NbMo8 (I4/mmm, tetragonal) / SevenNet-l3i5 (machine-learned potential) / E_form -0.05 eV/atom
Cu7Sn (Fm-3m), neutral Cu vacancy (next to 10 Cu and 2 Sn), 32-atom cell, Sn-rich / N12 (remark: doubtful: it includes the strain energy of another functional's geometry) / E_form 0.96 eV